First-principles data

Compound, Symmetry, Case, Functional, Computed bandgap energy [eV]
Zr₃Ti₂Ag intermetallic, P4/mmm, "(110) surface, 8.7 Å film", r2SCAN+SOC, 0.0
AsCrTe, P2₁3, "(001) surface, 9.4 Å film", HSE06 hybrid DFT, 0.7
La3In2, -, "(010) film, about 7 Å thick, with Al for the outermost In", v2-sregTM, 0.0
NbMo₃Cu₂Al₆ intermetallic, P3m1, -, HSE06 hybrid DFT, 0.0